{"compound": "ordered Ag3Zn0.5Mg0.5", "space_group": "P4/mmm", "method": "PET-OMAD-S (machine-learned potential)", "lowest q = 0 optical phonon frequency ν_opt (minus sign if imaginary) [cm-1]": 77.34}
{"compound": "Al2FeLaO6", "space_group": "Fm-3m", "method": "PET-OMat-S (machine-learned potential)", "remark": "not the ground state", "lowest q = 0 optical phonon frequency ν_opt (minus sign if imaginary) [cm-1]": -266.4}
{"compound": "Sc4O3Se3", "space_group": "P2/m", "method": "SevenNet-0 (machine-learned potential)", "lowest q = 0 optical phonon frequency ν_opt (minus sign if imaginary) [cm-1]": -96.13}
{"compound": "PbSnSi", "space_group": "Cm", "method": "PBE", "lowest q = 0 optical phonon frequency ν_opt (minus sign if imaginary) [cm-1]": 34.34}
{"compound": "GaBP2", "space_group": "R3m", "system": "-4.5% biaxial strain in the (0001) plane, other dimensions held", "method": "PBEsol", "lowest q = 0 optical phonon frequency ν_opt (minus sign if imaginary) [cm-1]": 109.9}
{"compound": "Cr2ZnO4", "space_group": "Fd-3m", "system": "-1.2% biaxial strain in the (001) plane", "method": "MACE-MPA-0 (machine-learned potential)", "remark": "not the ground state", "lowest q = 0 optical phonon frequency ν_opt (minus sign if imaginary) [cm-1]": 154.0}
{"compound": "ordered Mg0.25Hg0.25Zn0.5Te", "space_group": "P-4m2", "method": "PBE+D3", "lowest q = 0 optical phonon frequency ν_opt (minus sign if imaginary) [cm-1]": 16.08}
{"compound": "Ga2CaLi", "space_group": "F-43m", "method": "PET-MAD-S 1.6 (machine-learned potential)", "lowest q = 0 optical phonon frequency ν_opt (minus sign if imaginary) [cm-1]": 121.2}
{"compound": "CuAlS2", "space_group": "R-3m", "method": "PBE+D3(BJ)", "lowest q = 0 optical phonon frequency ν_opt (minus sign if imaginary) [cm-1]": 90.13, "mean clamped-ion dielectric constant": 7.007, "directionally averaged long-wavelength refractive index": 2.647, "lab value": "CuAlS2 (chalcopyrite, I-42d): refractive index 2.4"}
{"compound": "ordered Zr0.2Hf0.8N", "space_group": "I4/m", "method": "MACE-MPA-0 (machine-learned potential)", "lowest q = 0 optical phonon frequency ν_opt (minus sign if imaginary) [cm-1]": 90.78}
{"compound": "SnFe2SrO6", "space_group": "P4/mmm", "method": "PET-OMat-S (machine-learned potential)", "lowest q = 0 optical phonon frequency ν_opt (minus sign if imaginary) [cm-1]": -137.0}
{"compound": "ordered Ga0.5Al0.5N", "space_group": "R3m", "system": "+2.25% shear strain between [11-20] and [1-100]", "method": "SevenNet-0 (machine-learned potential)", "lowest q = 0 optical phonon frequency ν_opt (minus sign if imaginary) [cm-1]": 177.1}
{"compound": "ordered InAs0.25Sb0.75", "space_group": "P-43m", "system": "on the lattice of Ga4AsSb3", "method": "PET-OMat-S (machine-learned potential)", "lowest q = 0 optical phonon frequency ν_opt (minus sign if imaginary) [cm-1]": -44.32}
{"compound": "ordered InAl0.5Ga0.5O3", "space_group": "R3", "method": "SevenNet-0 (machine-learned potential)", "lowest q = 0 optical phonon frequency ν_opt (minus sign if imaginary) [cm-1]": 130.9}
{"compound": "cubic Ag2O", "method": "PBE+D3", "lowest q = 0 optical phonon frequency ν_opt (minus sign if imaginary) [cm-1]": 35.42}
{"compound": "SnFCl", "space_group": "P4/nmm", "method": "PBE", "lowest q = 0 optical phonon frequency ν_opt (minus sign if imaginary) [cm-1]": -72.97}
{"compound": "LuNaS2", "space_group": "R-3m", "system": "+1.2% shear strain between [1-100] and [11-20]", "method": "PET-OMat-S (machine-learned potential)", "lowest q = 0 optical phonon frequency ν_opt (minus sign if imaginary) [cm-1]": 111.8}
{"compound": "fluorite-type CoSi2", "system": "-0.75% biaxial strain in the (001) plane", "method": "PBE", "lowest q = 0 optical phonon frequency ν_opt (minus sign if imaginary) [cm-1]": 317.5}
{"compound": "Pt2CoFe", "space_group": "F-43m", "method": "PET-OMat-S (machine-learned potential)", "lowest q = 0 optical phonon frequency ν_opt (minus sign if imaginary) [cm-1]": 106.1}
{"compound": "FeRuAl2O6", "space_group": "C2/m", "method": "MACE-MPA-0 (machine-learned potential)", "lowest q = 0 optical phonon frequency ν_opt (minus sign if imaginary) [cm-1]": -213.5}
{"compound": "SnBaO2", "space_group": "P4mm", "method": "rev-vdW-DF2", "lowest q = 0 optical phonon frequency ν_opt (minus sign if imaginary) [cm-1]": 127.6}
{"compound": "NiCuCl4", "space_group": "Cmmm", "method": "PET-OMat-S (machine-learned potential)", "remark": "doubtful: it relaxed to a cell whose proportions differ from the given one's by over 8%", "lowest q = 0 optical phonon frequency ν_opt (minus sign if imaginary) [cm-1]": 30.44}
{"compound": "Mg2TiGeO6", "space_group": "R3", "method": "rigid-ion Morse (force field)", "lowest q = 0 optical phonon frequency ν_opt (minus sign if imaginary) [cm-1]": 208.4}
{"compound": "Li3N", "space_group": "P6/mmm", "method": "PBE", "remark": "doubtful", "lowest q = 0 optical phonon frequency ν_opt (minus sign if imaginary) [cm-1]": -65.92, "mean clamped-ion dielectric constant": 5.883, "directionally averaged long-wavelength refractive index": 2.425, "lab value": "refractive index 2.12 (at 589 nm)"}